Calculated properties

* bare (101̄0)-oriented wurtzite ZnO surface, etch step *OH + *OH → *O + H2O(g) (H2O forming from OH and a neighbouring OH; once the site has reacted with 2 HBr), 1.34 nm² cell: HSE06-D3(BJ)//r2SCAN+rVV10 (remark: not checked against measurements; includes a rearrangement after desorption) desorption energy of the gaseous product 0.92 eV
* SiCl₂(CH₃)₂ + HCl → SiCl₃CH₃ + CH₄ (gas-phase protonolysis): ωB97M-V//ωB97X-D3(BJ) Eckart tunneling factor at the highest transition state (100 °C) 1.2, Eckart tunneling factor at the highest transition state (200 °C) 1.1, Eckart tunneling factor at the highest transition state (300 °C) 1.1, Eckart tunneling factor at the highest transition state (400 °C) 1.1
* alpha-quartz O₂Si (space group #154), S_O-Zr_Si associate, charge +1, spin 1/2, about C1 symmetry, nucleus: O with 2 Si at 1.61 to 1.62 Å, 3.24 Å from the atom with the most spin: r2SCAN on HSE06 geometries quadrupole coupling eQVzz/h of ¹⁷O -5.12 MHz, net spin on the atom (in its Voronoi cell) 0.019 electrons
* gas-phase dissociation Cu(acac)(C2Me2)⁺ → Cu(C2Me2) + acac⁺ (rearranged), C2Me2: 2-butyne, acac: acetylacetonato: ωB97M-V//ωB97X-D3(BJ) (remark: not checked against measurements; the double hybrid and the other functionals disagree) dissociation energy at 0 K 5.60 eV
* initially bare NbN(100), after adsorbing 20.6 H per nm², 0.78 nm² cell: r2SCAN+rVV10 (remark: a rebuilt layer, which a real surface needn't reach; from a provisional projection) mean ICOHP of the intact back bonds to N before the modification (surface Nb bonded to 1 H of the added atoms) -3.46 eV, mean ICOHP of the intact back bonds to N after the modification (surface Nb bonded to 1 H of the added atoms) -3.29 eV
* monoclinic O₂Zr, Si_Zr-Hᵢ associate, charge 0, spin 1/2, about C1 symmetry, nucleus: O with 3 Zr at 2.10 to 2.20 Å, 2.63 Å from the atom with the most spin: PBEsol on HSE06 geometries (remark: this charge is never the stable one) isotropic ¹⁷O hyperfine coupling a -18.3 MHz, axial ¹⁷O hyperfine coupling b (A∥ = a + 2b) -3.95 MHz, quadrupole coupling eQVzz/h of ¹⁷O 0.84 MHz, net spin on the atom (in its Voronoi cell) 0.036 electrons
* perovskite (BaTiO₃)_8 containing 2 Ba-site Sr and 2 Ti-site Hf, one quasi-random cell, stress-free, space group Cm, pseudocubic axes a ≤ b ≤ c, single domain at 0 K and fixed strain: PBEsol (remark: the same calculation in r2SCAN+rVV10 missed its lab check; the cell is polar, so this may be a frozen ferroelectric's response) lowest principal static permittivity 30.0, middle principal static permittivity 57.2, highest principal static permittivity 59.2
* bare (111) surface of bixbyite In₂O₃, band of the Hf-Cl stretch of Cl bonded to Hf (the lower in wavenumber of 2 such; one mode per cell) at the reacting site after the step HfCl4 → HfCl3* + Cl*, 1.8 nm² cell: PBEsol (remark: not checked against measurements; the product may have lower forms) infrared intensity (per cell, field normal to the surface) 21 km/mol
* amorphous In-Ga-O with In:Ga = 2:1, O atom (bonded to 3 In and 1 Ga; to 2 In and 1 Ga without the defect; 3.46 Å from the defect) at an O vacancy (charge +2; the missing O was bonded to 4 In; nearest metals In at 2.3 Å, In at 2.4 Å, In at 2.5 Å, In at 2.8 Å and In at 3.0 Å): r2SCAN (remark: not checked against measurements; a learned potential made the glass; without the cell's charged background, about 0.2 eV higher per unit of positive charge; with the core hole its sign may differ) initial-state O 1s binding-energy shift (relative to its element's mean in the defect-free film) 0.83 eV, initial-state O 1s binding-energy shift (relative to the same atom without the defect) 0.41 eV
* amorphous In-Zn oxide (In:Zn = 5:1), O atom (neighbours In at 2.06 Å (which has 5 O), In at 2.07 Å (6 O), In at 2.15 Å (6 O)), defect-free, quenched sample 7, 1 eV broadening, energy scale calibrated to ZnO's measured peak: r2SCAN with half a core hole (remark: not checked against measurements; a learned potential made the glass) peak cross-section of the O K-edge absorption (1st of 3 peaks) 1.27 Mb, peak cross-section of the O K-edge absorption (2nd of 3 peaks) 0.84 Mb, peak cross-section of the O K-edge absorption (3rd of 3 peaks) 0.76 Mb
* monoclinic HfO2 (space group P21/c), Ti on Hf's site next to Zr on Hf's site, charge +1, spin 1/2, about C1 symmetry, nucleus: Zr with 7 O at 2.03 to 2.24 Å, part of the defect, 2.24 Å from the atom with the most spin: r2SCAN on HSE06 geometries (remark: hardly checked against measurements for such a metal; the isotropic part lacks core polarization; in a test radical the isotropic part was over 25% off the all-electron value) axial ⁹¹Zr hyperfine coupling b (A∥ = a + 2b) 0.39 MHz
* entrance-channel complex of the gas-phase NbF₅ + CH₃CH₂OH → Nb(CH₃CH₂O)F₄ + HF protolysis, singlet: r2SCAN-D4//ωB97X-D3(BJ) (remark: not checked against measurements) enthalpy at 298 K relative to the separated reactants -95.7 kJ/mol
* the reaction Hf(CH2)(CH3)Cp2* → Hf(CH3)Cp2* + CH2* on Si-terminated HfSi(210) (axes b < c < a): RPBE//rev-vdW-DF2 activation barrier from the adsorbed reactant 0.91 eV
* zinc-blende GaP (space group F-43m), Br on P's site: DD-RSH-CAM zero phonon line (hole capture at charge +1) 1.66 eV, relaxation energy (hole capture at charge +1) 0.06 eV, emission peak if radiative (hole capture at charge +1) 1.60 eV, emission width at 300 K (hole capture at charge +1) 0.13 eV
* Br-Ge(111) surface with each top Ge atom singly terminated, etch step (*Ge)3GeBr + HF(g) → (*Ge)2GeBrF + *GeH (HF breaking the Ge-Ge back bond), 1.25 nm² cell: HSE06-D3(BJ)//r2SCAN+rVV10 (remark: its k-points omit Γ, so the gap may be too wide; other bonds change too; the product probably lies well above its usual form) calculated gap of the thin slab with its surface states (with the products adsorbed) 1.79 eV
* Mo(110) with no preadsorbed species, band of the C-H stretch of CH3 bonded to three Mo (the highest in wavenumber of 3 such; one mode per cell) at the reacting site after the step InMe3 → InMe2* + Me*, 1.1 nm² cell: r2SCAN+rVV10 (remark: such values missed their lab check in r2SCAN+rVV10; the product may have lower forms) harmonic wavenumber 2896 cm-1, anharmonic wavenumber (Morse estimate) 2753 cm-1, harmonic wavenumber with D in place of H 2130 cm-1